Computed values

W5SiB2 (I4/mcm) by r2SCAN → mass density 15.96 g/cm³, energy above the lowest-energy combination of other phases -13 meV atom⁻¹, cohesive energy 7.38 eV per atom, D(E$_{F}$) 0.48 per eV per atom